gaseous TiCl2(NMe2)⁺, singlet, cation of: dichloro(dimethylamido)titanium | ωB97X-D3(BJ) | Hirshfeld charge q(Ti): 0.79 e | q_Hirshfeld per Cl atom: -0.03 e | NMe₂ fragment Hirshfeld charge: 0.27 e
gaseous Ti(OiPr)⁻, triplet, anion of: isopropoxotitanium | ωB97X-D3(BJ) | Hirshfeld charge q(Ti): -0.55 e | Hirshfeld charge on the isopropoxide ligand: -0.45 e | Hirshfeld ρ_s(Ti): 1.96 | Hirshfeld spin population on the isopropoxide ligand: 0.04
gaseous TiOF⁺, singlet, cation of: fluorooxotitanium | ωB97X-D3(BJ) | Hirshfeld charge q(Ti): 1.37 e | Hirshfeld charge q(O): -0.22 e | Hirshfeld charge q(F): -0.15 e
gaseous TiBr3, name: titanium tribromide | ωB97X-D3(BJ) | Hirshfeld charge q(Ti): 0.40 e | q_Hirshfeld per Br atom: -0.13 e | Hirshfeld ρ_s(Ti): 1.01 | spin population (Hirshfeld) of each bromine atom: 0.00
gaseous Ti(SMe)4⁻, doublet, anion of: tetrakis(methanethiolato)titanium | ωB97X-D3(BJ) | Hirshfeld charge q(Ti): 0.23 e | least positive Hirshfeld charge on one methanethiolato ligand: -0.32 e | most positive Hirshfeld charge on one methanethiolato ligand: -0.31 e | Hirshfeld ρ_s(Ti): 0.89 | lowest Hirshfeld spin population on one methanethiolato ligand: 0.02 | highest Hirshfeld spin population on one methanethiolato ligand: 0.03
gaseous TiOCl, name: chlorooxotitanium | ωB97X-D3(BJ) | Hirshfeld charge q(Ti): 0.76 e | Hirshfeld charge q(O): -0.45 e | Hirshfeld charge q(Cl): -0.31 e | Hirshfeld ρ_s(Ti): 1.04 | Hirshfeld ρ_s(O): -0.05 | Hirshfeld ρ_s(Cl): 0.01
gaseous TiF(OH), name: fluoro(hydroxo)titanium | ωB97X-D3(BJ) | Hirshfeld charge q(Ti): 0.55 e | Hirshfeld charge q(F): -0.32 e | hydroxo ligand Hirshfeld charge q(OH): -0.23 e | Hirshfeld ρ_s(Ti): 1.97 | Hirshfeld ρ_s(F): 0.01 | Hirshfeld spin density on the hydroxide ligand: 0.02
gaseous TiMe4, name: tetramethyltitanium | ωB97X-D3(BJ) | Hirshfeld charge q(Ti): 0.56 e | Hirshfeld charge on each CH3 ligand: -0.14 e
gaseous Ti(CF3)Cl3, name: trichloro(trifluoromethyl)titanium | ωB97X-D3(BJ) | Hirshfeld charge q(Ti): 0.43 e | Hirshfeld charge on the CF₃ group: -0.14 e | q_Hirshfeld per Cl atom: -0.10 e
gaseous TiCl3(OMe), name: trichloro(methoxo)titanium | ωB97X-D3(BJ) | Hirshfeld charge q(Ti): 0.49 e | q_Hirshfeld per Cl atom: -0.15 e | net Hirshfeld charge on the methoxide ligand: -0.03 e
gaseous Ti(C5Me5)(OMe)3⁻, doublet, anion of: trimethoxo(pentamethylcyclopentadienyl)titanium | ωB97X-D3(BJ) | Hirshfeld charge q(Ti): 0.42 e | Hirshfeld charge on the pentamethylcyclopentadienyl ligand: -0.37 e | lowest Hirshfeld group charge among the methoxy ligands: -0.36 e | maximum methoxo ligand charge (Hirshfeld): -0.35 e | Hirshfeld ρ_s(Ti): 0.84 | Hirshfeld spin population on the pentamethylcyclopentadienyl ligand: 0.07
gaseous TiCl3(NHtBu)⁺, doublet, cation of: (tert-butylamido)trichlorotitanium | ωB97X-D3(BJ) (remark: the ion is at best metastable) | Hirshfeld charge q(Ti): 0.52 e | q_Hirshfeld per Cl atom: -0.02 e | Hirshfeld charge on the tert-butylamido ligand: 0.53 e | Hirshfeld ρ_s(Ti): 0.02 | spin population (Hirshfeld) of each chlorine atom: 0.00 | Hirshfeld spin population on the tert-butylamido ligand: 0.92
gaseous Ti(OH), name: hydroxotitanium | ωB97X-D3(BJ) (remark: a ground state's spin is unsure) | Hirshfeld charge q(Ti): 0.27 e | hydroxo ligand Hirshfeld charge q(OH): -0.27 e | Hirshfeld ρ_s(Ti): 2.96 | Hirshfeld spin density on the hydroxide ligand: 0.04
gaseous TiF(OH)⁻, doublet, anion of: fluoro(hydroxo)titanium | ωB97X-D3(BJ) | Hirshfeld charge q(Ti): -0.29 e | Hirshfeld charge q(F): -0.38 e | hydroxo ligand Hirshfeld charge q(OH): -0.33 e | Hirshfeld ρ_s(Ti): 1.01 | Hirshfeld ρ_s(F): 0.00 | Hirshfeld spin density on the hydroxide ligand: -0.01
gaseous TiHF⁻, doublet, anion of: fluorohydridotitanium | ωB97X-D3(BJ) (remark: a ground state's spin is unsure) | Hirshfeld charge q(Ti): -0.37 e | Hirshfeld charge q(H): -0.27 e | Hirshfeld charge q(F): -0.36 e | Hirshfeld ρ_s(Ti): 1.02 | Hirshfeld ρ_s(H): -0.02 | Hirshfeld ρ_s(F): 0.01
gaseous TiH2Cl2⁻, doublet, anion of: dichlorodihydridotitanium | ωB97X-D3(BJ) | Hirshfeld charge q(Ti): 0.14 e | q_Hirshfeld per H atom: -0.23 e | q_Hirshfeld per Cl atom: -0.34 e | Hirshfeld ρ_s(Ti): 0.96 | spin population (Hirshfeld) of each hydrogen atom: 0.01 | spin population (Hirshfeld) of each chlorine atom: 0.01